Simulation summary

Formula & System & Method & Remark & Quadrupole interaction constant C_Q of the ⁷¹Ga nucleus [MHz] \\
\hline
a-InGaZnO₄ (low density, 4.75 g/cc) & Ga atom (bonded to 4 O at 1.81 to 1.88 Å) (the lower in coupling of 2 such), pristine, quenched model 1 & HSE06 on r2SCAN geometries & such values missed their lab check; a learned potential made the glass & -18.3 \\